DFT results

Calculations on Ni(NO3)3 [Ima2, No. 46] with r2SCAN+U yield a modulus of rigidity of 7.7 GPa, a Young's modulus of elasticity of 20.8 GPa, a Poisson's coefficient ν of 0.36, a crystallographic density Dx of 1.97 g cm⁻³, a bulk modulus −V(∂P/∂V) of 24.1 GPa and a universal anisotropy index A^U of 11.

With r2SCAN, we obtain for Mn2GeS4 [Pnma] a stiffness matrix element C11 of 91.9 GPa, a stiffness matrix element C12 of 39.0 GPa, a stiffness matrix element C13 of 35.6 GPa, a stiffness matrix element C22 of 91.9 GPa, a stiffness matrix element C23 of 35.5 GPa and a stiffness matrix element C33 of 142 GPa.